DFT results

NaLi2Au (Fm-3m), (111) surface | PET-MAD | transition-state energy for NH3 dissociation (MLIP energies and geometries): 0.68 eV | MLIP molecular adsorption energy of NH3 (MLIP-relaxed structures): -0.58 eV | dissociative adsorption energy of NH3 with fragments on neighboring sites, relaxed and evaluated with a machine-learned potential: -0.88 eV
BaCoN (110) (Cmcm, orthorhombic) | PET-MAD | transition-state energy for NH3 dissociation (MLIP energies and geometries): -0.07 eV | MLIP molecular adsorption energy of NH3 (MLIP-relaxed structures): -0.68 eV | dissociative adsorption energy of NH3 with fragments on neighboring sites, relaxed and evaluated with a machine-learned potential: -0.46 eV
HoZrSb (001) (I4/mmm, tetragonal) | PET-MAD | transition-state energy for NH3 dissociation (MLIP energies and geometries): 0.31 eV | MLIP molecular adsorption energy of NH3 (MLIP-relaxed structures): -0.99 eV | dissociative adsorption energy of NH3 with fragments on neighboring sites, relaxed and evaluated with a machine-learned potential: -1.55 eV